DFT results

G₀W₀@r2SCAN (with r2SCAN's spin-orbit coupling added) run on AgPtO2 [P2/m] finished: calculated lowest direct energy gap at the G0W0 level including spin–orbit interaction = 1.67 eV, calculated minimum direct gap minus fundamental gap from G0W0 with spin-orbit coupling = 0.28 eV
G₀W₀@r2SCAN (with r2SCAN's spin-orbit coupling added) run on monoclinic WSiO5 [Cc] finished: calculated lowest direct energy gap at the G0W0 level including spin–orbit interaction = 5.29 eV, calculated minimum direct gap minus fundamental gap from G0W0 with spin-orbit coupling = 0.06 eV
G₀W₀@r2SCAN (with r2SCAN's spin-orbit coupling added) run on tetragonal CsTaN2 [I-42d] finished: calculated lowest direct energy gap at the G0W0 level including spin–orbit interaction = 3.45 eV, calculated minimum direct gap minus fundamental gap from G0W0 with spin-orbit coupling = 0.05 eV
G₀W₀@r2SCAN (with r2SCAN's spin-orbit coupling added) run on cubic pyrochlore Sc2Ge2O7 finished: calculated lowest direct energy gap at the G0W0 level including spin–orbit interaction = 6.53 eV, calculated minimum direct gap minus fundamental gap from G0W0 with spin-orbit coupling = 0.10 eV
G₀W₀@r2SCAN (with r2SCAN's spin-orbit coupling added) run on cubic Sr3CdS4 [P-43m] finished: calculated lowest direct energy gap at the G0W0 level including spin–orbit interaction = 3.92 eV, calculated minimum direct gap minus fundamental gap from G0W0 with spin-orbit coupling = 0.10 eV
G₀W₀@r2SCAN (with r2SCAN's spin-orbit coupling added) run on triclinic Sr3Al3N5 [P-1] finished: calculated lowest direct energy gap at the G0W0 level including spin–orbit interaction = 3.93 eV, calculated minimum direct gap minus fundamental gap from G0W0 with spin-orbit coupling = 0.19 eV
G₀W₀@r2SCAN (with r2SCAN's spin-orbit coupling added) run on Cd3SeS2 [Fdd2] finished: calculated lowest direct energy gap at the G0W0 level including spin–orbit interaction = 2.05 eV, calculated minimum direct gap minus fundamental gap from G0W0 with spin-orbit coupling = 0.00 eV
G₀W₀@r2SCAN (with r2SCAN's spin-orbit coupling added) run on Na2TiTeO6 [R3] finished: calculated lowest direct energy gap at the G0W0 level including spin–orbit interaction = 5.32 eV, calculated minimum direct gap minus fundamental gap from G0W0 with spin-orbit coupling = 0.08 eV